{"formula": "PdNb₃Ti₂", "sg": "P-1, triclinic", "xc": "r²SCAN", "electrons per atom (filled shells, Ti 3d)": 2.9, "band centre from the Fermi level (filled shells, Ti 3d) [eV]": -1.37, "electrons per atom (filled shells, Nb 4d)": 4.3, "band centre from the Fermi level (filled shells, Nb 4d) [eV]": -1.77, "electrons per atom (filled shells, Pd 4d)": 9.2, "band centre from the Fermi level (filled shells, Pd 4d) [eV]": -3.85}
{"formula": "Sc4NCl5", "sg": "C2/m", "xc": "r²SCAN", "electrons per atom (filled shells, Sc 3d)": 1.8, "band centre from the Fermi level (filled shells, Sc 3d) [eV]": -3.04, "electrons per atom (filled shells, N 2p)": 4.2, "band centre from the Fermi level (filled shells, N 2p) [eV]": -4.89, "electrons per atom (filled shells, Cl 3p)": 5.4, "band centre from the Fermi level (filled shells, Cl 3p) [eV]": -6.36}